orthorhombic yttrium fluoride, diffusion of interstitial Fe, q=+3, unpaired electrons: 5; DFT-r2SCAN (remark: this method missed its lab check); energy barrier to migration along [0 1 0] 1.73 eV
rock-salt magnesium oxide, diffusion of interstitial H, q=-1; RPA+ on HSE06's orbitals (remark: this method missed its lab check); E_mig for diffusion in three dimensions 0.89 eV
wurtzite beryllium oxide (#186), diffusion of interstitial Ge, q=+4; DFT-r2SCAN (remark: In r2SCAN another form that isn't compact lies up to 0.2 eV below the one that the barrier counts from); barrier to long-range migration in three dimensions 2.89 eV
delta-Sb2Te, v_Sb migration, path: the easiest; r2SCAN+rVV10 on a learned potential's paths; migration barrier 1.60 eV